PBEsol gives an ordered alloy with tantalum at a site fraction x = 1/16 on the molybdenum sublattice of Mo (molybdenum) [#229] (neutral Mo15Ta supercell, space group Pm-3m, uniaxial tension along [100], transverse stresses relaxed) (remark: not checked against measurements; earlier instabilities weren't tested; too small to tell from the k-mesh's error) an ideal tensile strength change (σ_alloy − σ_host)/σ_host of -0.6 %.